DFT results

We ran r2SCAN on HSE06 geometries on a vacant oxygen site neighboring a substitutional sulfur impurity at the oxygen site in m-hafnium oxide (charge +1, spin 1/2, on the O site with 3 Hf at a mean 2.08 Å and the O site with 3 Hf at a mean 2.08 Å, about C1 symmetry, nucleus: Hf with 7 O at 2.04 to 2.24 Å, 3.89 Å from the atom with the most spin) and found that its N↑ − N↓ in the atom's Voronoi cell is 0.007 electrons.